[r2SCAN] BaCaGa₄O₈ [Imm2, no. 44], at 15 GPa: longest Ba bond length in the first coordination shell = 2.866 Å, volumetric change = -11.43 %